At the HSE06 level, an In atom (bonded to 6 O at 2.12 to 2.25 Å; 4.1 Å from the defect's centre; 4.1 Å into the amorphous InGaZn4O7 from the interface) at a Zn vacancy with added H (charge -1; 1.4 Å into the amorphous InGaZn4O7 from the interface) in a stack of a-HfO2/a-InGaZn4O7 stack (remark: one small model of the interface; includes a wider rearrangement of the stack; the passivant doesn't stay bonded at the defect) shows an IAO partial charge on In in the ground state of 1.08 e.

According to HSE06, an In atom (bonded to 5 O at 2.05 to 2.23 Å and 1 F at 2.20 Å; bonded to the added F; 2.6 Å into the amorphous InGaZnO4 from the interface) at an O vacancy with added F (charge +1; 3.5 Å into the amorphous InGaZnO4 from the interface) in a stack of simulation model 2 of a non-crystalline SiO2 layer over non-crystalline InGaZnO4 (remark: one small model of the interface) has an IAO partial charge on In in the ground state of 1.28 e.